Calculated properties

r2SCAN-D4//PBE0-D3(BJ) predicts that the gas-phase reaction Se(tBu)2 → SeH(tBu) + Me2C=CH2 (remark: not checked against measurements) has an enthalpy of reaction at 298 K of 66.8 kJ/mol. PBEsol on HSE06 geometries predicts that interstitial Ti in wurtzite GaN in P63mc (charge +2, spin 1, about C3v symmetry, nucleus: Ga with 4 N at 1.94 to 1.97 Å, 4.08 Å from the atom with the most spin, mean of 3 alike) has a ⁶⁹Ga quadrupole coupling constant of 13.6 MHz and an atomic spin population (Voronoi partitioning) of 0.004 electrons. r²SCAN gives an H atom (of a hydroxyl; nearest O at 0.983 and 1.83 Å; its O has Ga at 1.85 Å (which has 4 O), Zn at 2.00 Å (3 O)) at interstitial H (charge -1; as a hydroxyl; nearest metals Ga at 2.5 Å, Zn at 2.5 Å, Ga at 2.6 Å, In at 3.0 Å and Zn at 3.4 Å) in amorphous oxide with a metal composition of In:Ga:Zn = 1:3:2 (remark: such values missed their lab check, which had only other elements; a learned potential made the glass; metals trap two of the electrons, and in HSE06 such forms are almost never as stable as charge +1) a quadrupolar coupling C_Q(²H) of 0.239 MHz and a quadrupolar asymmetry of 0.07. harmonic transition-state theory on optB88-vdW//rev-vdW-DF2 gives splitting of cyclo[CH(SiI₃)CHCHCHCH]* into cyclopentadienyl* and SiI₃* on CsCl-type RuSi(110) with mixed Ru/Si termination (remark: the same calculation in rev-vdW-DF2 missed its lab check on barriers) a log10 kf(200 °C) in s⁻¹ of 6.6, a log10 kf(300 °C) in s⁻¹ of 7.9, a log10 kf(400 °C) in s⁻¹ of 8.8, a log10 of the reverse rate constant in s⁻¹ at 300 °C, per site at unit coverages of -5.0 and a log10 of the reactive sticking probability at 300 °C of 0.0.